Simulation summary

| compound | space group | case | functional | remark | result |
|---|---|---|---|---|---|
| pristine Rh(111) | - | ordered monolayer of the sulfonic acid C8H18O3S (R-SO3H → RSO3* + ½ H2, R = octyl), grafting density 4.6 molecules/nm², 2 per simulation cell | r²SCAN+rVV10 on rev-vdW-DF2 geometries | not checked against measurements | reaction energy per molecule relative to the uncoated surface and gas-phase molecules (negative = favorable) -2.05 eV; work function of the bare surface 5.25 eV |
| SiClN(CH<sub>3</sub>)<sub>2</sub>(ads) on the mixed Sc–Si termination of ScSi(010) (unit cell edges c < a < b) | - | - | rev-vdW-DF2 | this method missed its lab check; some starts fell apart, so it may be short-lived | formation energy against CH<sub>4</sub>(g), NH<sub>3</sub>(g), SiH<sub>4</sub>(g), HCl(g) and H<sub>2</sub>(g) -0.47 eV |
| Al<sub>4</sub>Sb<sub>3</sub>As | P-43m | P<sub>i</sub> center, alloy with ordered site occupancies | r²SCAN+rVV10 with HSE06 band edges | a lower state may be missing; a further charge may be stable | lowest value of q among the stable charge states -1 e |
| Al(001)/P4mm-BaTiO<sub>3</sub>(001)/Al(001) junction in short circuit | - | 16 cation planes thick, ending in TiO2 below and BaO above, fcc Al strained to fit the film, started as one domain, polarized away from the top interface | TASK on r²SCAN+rVV10 geometries | the same calculation in HSE06 missed its lab check; an electrode reconstructed; carriers spilled into the film in r2SCAN+rVV10, so barriers and fields reflect a pinned band edge, not the interface | Φ<sub>n</sub> (P pointing away from the interface) -0.39 eV; Φ<sub>n</sub> (P pointing toward the interface) -0.11 eV; p-type SBH (polarization away from the interface) 3.00 eV; p-type Schottky barrier with polarisation pointing towards the interface 2.72 eV |
| HF<sub>2</sub>⁻ attack on a SiH<sub>2</sub>(GeH<sub>3</sub>)-OH cluster representing SiGe with Si–O bond rupture in aqueous medium | - | 3 additional explicit H₂O, etchant at 1 mol L⁻¹, associative reaction path | DLPNO-CCSD(T)/CBS//B3LYP-D4 plus ωB97M-V/SMD solvation | this method missed its lab check; rough, as its top isn't a saddle | Gibbs free energy of activation ΔG‡ at 25 °C for the greatest climb from the reactants or any previously reached minimum 56.9 kJ/mol; base-10 logarithm of the per-bond Eyring rate in s⁻¹ at 25 °C and an etchant concentration of 1 mol L⁻¹ 2.8 |
| OH⁻ attack on a Zr(OH)<sub>3</sub>-OZr(OH)<sub>3</sub> cluster representing ZrO<sub>2</sub> with Zr–O bond rupture in aqueous medium | - | 6 extra explicit H2O, [etchant] = 1 M, hydrolysis pathway | LC-ωPBE-D3(BJ)/SMD//B3LYP-D4 | this method missed its lab check; the change with temperature is unreliable; the metal has fewer neighbors than in many solids, so may react far more easily than its film; the metal may hold too few waters; ωB97M-V's barriers on metals are below measured ones; forms with a further bridge, which can be much lower, were left out | base-10 logarithm of the per-bond Eyring rate in s⁻¹ at 80 °C and an etchant concentration of 1 mol L⁻¹ 6.4 |
| periodic bulk crystal of AlF<sub>3</sub> | R-3c | etch reaction AlF3(s) + 2 H2O(g) → AlF(OH)2(g) + 2 HF(g) | ωB97M-V//r²SCAN+rVV10 | only r2SCAN+rVV10 has a lab check's verdict | ΔE<sub>rxn</sub> per atom removed (overall reaction) 4.16 eV |
| amorphous In-Zn oxide (In:Zn = 2:1) | - | O atom (neighbours In at 2.12 Å (which has 5 O), In at 2.18 Å (6 O), In at 2.22 Å (5 O), In at 2.23 Å (6 O); 2.38 Å from the defect) at an O vacancy (charge +2; the missing O was bonded to 3 In and 1 Zn; nearest metals Zn at 1.9 Å, In at 2.1 Å, In at 2.4 Å, In at 2.9 Å and In at 3.3 Å) | r²SCAN with half a core hole | such values missed their lab check; a learned potential made the glass; includes a lasting rearrangement of the glass | O K-edge absorption onset shift relative to the same atom without the defect 0.43 eV; ΔE<sub>centroid</sub> (O K-edge XAS, relative to the same atom without the defect) -0.19 eV |
| NiSi<sub>2</sub>(111)/TiN(111) coincidence interface with Si and N terminations respectively, C on a Si site | - | one impurity atom per 0.88 nm², near-coincidence match of 7:12 surface cells, in-plane rotation 10.9°, misfit accommodated by straining TiN -2.8% and -2.8% | PBEsol | the same calculation in r2SCAN missed its lab check; an idealized interface, with no sites tried inside the TiN; the fracture surfaces are metastable; the conductor would break within itself first | Rice-Wang change in cleavage work per impurity atom (negative when embrittling), impurity left on the NiSi<sub>2</sub> side of the cleaved interface -1.21 eV |
| the gas-phase reaction Hf(CH3O)(MeCp)2(CH3) + HOSiH2OSiH2OH → Hf(OSiH2OSiH2OH)(CH3O)(MeCp)2 + CH4 | - | path: direct proton transfer from the second OH; second reactant: a molecular model of a pair of neighbouring silanols; surface modeled: silica | ωB97X-D3(BJ) | - | entropy of the singlet transition state relative to the separated reactants at 298 K and 1 bar -251.8 J/(mol K); zero-point energy correction to the activation enthalpy from separated reactants (singlet pathway) 5.3 kJ/mol |
| iridium | Fm-3m | isolated 5.12 nm thick (111) slab, 23-atomic-layer film with current flowing along [1-21] at 300 K | PBEsol + non-self-consistent spin-orbit coupling on rescaled r²SCAN geometries | not checked against measurements | ballistic conductance per unit width at E − E<sub>F</sub> = -0.2 eV 108 G₀/nm; ballistic conductance per unit width at E − E<sub>F</sub> = -0.1 eV 106 G₀/nm; ballistic conductance per unit width at E − E<sub>F</sub> = +0.1 eV 105 G₀/nm; ballistic conductance per unit width at E − E<sub>F</sub> = +0.2 eV 106 G₀/nm |
| lone Ir ad-atom on Hf(0001) | - | - | PBEsol | the same calculation in r2SCAN+rVV10 missed its lab check on barriers | hopping barrier along the easiest diffusion direction 0.410 eV |
| amorphous oxide with a metal composition of In:Ga:Zn = 1:2:1 | - | O atom (neighbours Ga at 1.82 Å (which has 4 O), Ga at 1.87 Å (4 O), In at 2.24 Å (6 O); 2.72 Å from the defect) at an O vacancy holding one H (charge +1; as H on metal; the missing O was bonded to 2 Ga and 1 Zn; nearest metals Ga at 1.6 Å, Zn at 2.6 Å, Ga at 2.7 Å, Ga at 2.9 Å and Ga at 3.1 Å) | LAK ΔSCF on r²SCAN geometries | not checked against measurements; a learned potential made the glass; without the cell's charged background, about 0.2 eV higher per unit of positive charge | O 1s core-level binding energy shift relative to the O average in the defect-free film 0.55 eV |
| NH<sub>2</sub>/NH-terminated β-Si<sub>3</sub>N<sub>4</sub>(0001) (6.0 and 6.0 nm⁻², respectively) | - | reaction N-SiH3* + N2H4 → N-SiH2(NHNH2)* + H2 (co-reactant's ligand exchange; following N-H* + SiH3(NiPr2) → N-SiH3* + HNiPr2; the grafted Si is bonded to one NH of the surface), slab area 1.50 nm² per cell | rev-vdW-DF2//r²SCAN+rVV10 | r2SCAN+rVV10 missed its lab check on barriers; a higher saddle may lie on the way; the saddle covers only a later part of the step | ΔE‡ relative to the adsorbed reactants 1.29 eV; transition state energy E<sub>TS</sub> referenced to the non-interacting reactants 0.88 eV |
| HfSiO4 | I41/amd | Fe on Hf's site, charge +1, spin 7/2, about C1 symmetry, nucleus: O with 1 Si at 1.63 Å, 1 Fe at 2.03 Å and 1 Hf at 2.13 Å, 2.03 Å from the atom with the most spin | HSE06 | - | p-orbital spin population in the atom's PAW sphere 0.105 electrons |
| HfZrO4 | Pc | Al on Zr's site next to W on Hf's site, polar orthorhombic phase, Hf and Zr in alternate (001) planes, charge -1, spin 1, about C1 symmetry, nucleus: W with 7 O at 2.02 to 2.27 Å, part of the defect and with the most spin | PBEsol on HSE06 geometries | transition-metal guests' couplings missed their lab check; much of the isotropic part may be the PAW potential's error; the PAW potential made test molecules' isotropic parts too large; the orbital term is left out, and may be large; the isotropic part lacks core polarization | isotropic component of the ¹⁸³W hyperfine interaction -113 MHz |
| gas-phase formation of Mo(SiCl<sub>3</sub>)F<sub>4</sub> and HF from MoF<sub>5</sub> and SiHCl<sub>3</sub> by silylation | - | - | PBE0-D3(BJ)//ωB97X-D3(BJ) | not checked against measurements | enthalpy change of the reaction at 298 K 67.3 kJ/mol |
| [CuBr<sub>2</sub>]− in water | - | singlet with a linear ligand arrangement | ωB97M-V/SMD//B3LYP-D4 with no outer waters | - | Wiberg index for the copper–bromine bond 0.35 |
| luzonite-type AlGa<sub>3</sub>As<sub>4</sub> | - | B<sub>i</sub> center, alloy with ordered site occupancies | r2SCAN | - | QTAIM charge of the B atom with the defect in the +1 charge state -0.10 e; QTAIM charge of the B atom with the defect in the 0 charge state -0.28 e; QTAIM charge of the B atom with the defect in the -1 charge state -0.35 e |
| rhodium silicide | Pnma | S<sub>i</sub> center, 1 bar S<sub>2</sub> atmosphere, in the absence of compound formation | r²SCAN+rVV10 on rescaled r²SCAN geometries | not checked against measurements | log10 of the equilibrium concentration of dissolved S in atoms per host atom at 100 °C -45.8; log10 of the equilibrium concentration of dissolved S in atoms per host atom at 400 °C -27.9; log10 of the equilibrium concentration of dissolved S in atoms per host atom at 800 °C -19.6 |
| α-cristobalite SiO2(101) with 4.9 single silanols per nm² | - | band of the Si-O stretch of O bonded to Hf and Si (mixed with the Hf-O stretch of O bonded to Hf and Si; one mode per cell) at the reacting site after the step O-HfBr3* + H2S → O-HfBr2(SH)* + HBr (earlier: HfBr4 binds at O-H and loses Br as HBr), 1.6 nm² cell | rev-vdW-DF2 | not checked against measurements; the product may have lower forms | infrared intensity per cell for polarization perpendicular to the surface 310 km/mol |
| gaseous Ru(CO)4(PF3) | - | name: tetracarbonyl(trifluorophosphine)ruthenium | G0W0@ωB97X-D3(BJ)//ωB97X-D3(BJ) | not checked against measurements | binding energy of the occupied level numbered 13 from the HOMO, degenerate sets counted once 17.0 eV; binding energy of the occupied level numbered 14 from the HOMO, degenerate sets counted once 17.3 eV; binding energy of the occupied level numbered 15 from the HOMO, degenerate sets counted once 18.6 eV; binding energy of the occupied level numbered 16 from the HOMO, degenerate sets counted once 19.1 eV; binding energy of the occupied level numbered 17 from the HOMO, degenerate sets counted once 19.4 eV; binding energy of the occupied level numbered 18 from the HOMO, degenerate sets counted once 19.5 eV |
| Sb substituting for Cu at the Σ9 (221)[1-10] symmetric tilt grain boundary in fcc Cu | - | one Sb atom per 0.39 nm² of boundary, pulled along its normal at 0 K with the lateral lattice held, 80-site bicrystal 5.1 Å across at its narrowest with boundaries 12 Å apart | PBEsol | not checked against measurements; usually a few % past an instability | highest normal stress reached in ideal tensile deformation 14.7 GPa |
| monoclinic ZrO2 | P21/c | Ta on Zr's site next to Y on Zr's site, charge -1, spin 1/2, about C1 symmetry, nucleus: O with 3 Zr at 2.12 to 2.30 Å and 1 Ta at 2.19 Å, 2.19 Å from the atom with the most spin | HSE06 | - | a<sub>iso</sub>(¹⁷O) 0.54 MHz; electron–nuclear dipolar coupling constant T for ¹⁷O (A∥ = A<sub>iso</sub> + 2T) -3.67 MHz; ¹⁷O C<sub>Q</sub> -1.14 MHz; asymmetry parameter η 0.86; spin-up minus spin-down electron count in the atom's Voronoi cell 0.037 electrons; p-orbital spin population in the atom's PAW sphere 0.007 electrons |